Calculated properties

We ran r2SCAN+rVV10 on CsFe2S3 (space group Cmcm, orthorhombic) and found that its ΔH_f is -0.95 eV atom⁻¹.

When shandite-type Pd3Tl2S2 is calculated with DFT-r2SCAN, the unscreened plasma energy ħω_pl is 2.9 eV, the rms electron speed at E_F is 0.37 ×10⁶ m/s, the density of states at the Fermi level for both spins is 0.46 per eV per atom, the electron–phonon mass-enhancement parameter λ is 0.44, the electron–phonon transport coupling constant λ_tr is 0.48 and the median phonon energy weighted by α_tr²F(ω)/ω is 8.3 meV.

When holes in orthorhombic barium indium oxide is calculated with r2SCAN + SOC, the thermopower at 600 K for a doping level of 1e+18 cm⁻³ is 587 uV/K, the thermopower at 600 K for a doping level of 1e+19 cm⁻³ is 389 uV/K, the thermopower at 600 K for a doping level of 1e+20 cm⁻³ is 191 uV/K and the thermopower at 600 K for a doping level of 1e+21 cm⁻³ is 36 uV/K.

When P2TeS6 (space group R3, rhombohedral) is calculated with r2SCAN+rVV10 and r2SCAN, the maximum e_33 over all directions is 1.01 C/m2, the maximum longitudinal piezoelectric strain constant is 50.5 pC/N, the maximum shear piezoelectric charge constant is 118 pC/N, the magnitude of the hydrostatic piezoelectric strain constant is 2.2 pC/N, the highest longitudinal piezoelectric coefficient g is 139 mV m/N and the (k_t²)_max is 5.9 %.